Simulation summary

With PBEsol+DMFT, we obtain for CoPtPdNi5 (P4/mmm) (uniaxial [110] strain of +1%) a largest lasting moment of a d shell in the paramagnet of 1.577 μB and a largest instantaneous moment of a d shell of 1.863 μB.
Calculations on CV2 (P-3m1) ((11-20)-plane biaxial strain: +2%) with PBEsol+DMFT yield a largest lasting moment of a d shell in the paramagnet of 0.109 μB, a largest instantaneous moment of a d shell of 1.778 μB and a mass enhancement of the quasiparticles of 1.222.
Calculations on 2H-NbSe2 (uniaxial [11-20] strain of +1%) with PBEsol+DMFT yield a largest lasting moment of a d shell in the paramagnet of 0.294 μB, a largest instantaneous moment of a d shell of 1.713 μB and a mass enhancement of the quasiparticles of 1.210.
With PBEsol+DMFT, we obtain for Ti6InSn (Pmm2) a largest lasting moment of a d shell in the paramagnet of 0.259 μB, a largest instantaneous moment of a d shell of 1.693 μB and a mass enhancement of the quasiparticles of 1.287.
Calculations on Au3NbTe4 (P-42m) with PBEsol+DMFT yield a largest lasting moment of a d shell in the paramagnet of 0.085 μB, a largest instantaneous moment of a d shell of 1.761 μB and a mass enhancement of the quasiparticles of 1.053.
With PBEsol+DMFT, we obtain for IrCo4Ni (P3m1) a largest lasting moment of a d shell in the paramagnet of 0.854 μB, a largest instantaneous moment of a d shell of 1.644 μB and a mass enhancement of the quasiparticles of 2.083.
With PBEsol+DMFT, we obtain for Ti2GeN (P63/mmc) a largest lasting moment of a d shell in the paramagnet of 0.097 μB, a largest instantaneous moment of a d shell of 1.560 μB and a mass enhancement of the quasiparticles of 1.173.
Calculations on TiRu6Ge6 (P6/mmm) (constrained to the TiCo6Ge6 lattice) with PBEsol+DMFT yield a largest lasting moment of a d shell in the paramagnet of 0.570 μB, a largest instantaneous moment of a d shell of 1.666 μB and a mass enhancement of the quasiparticles of 1.395.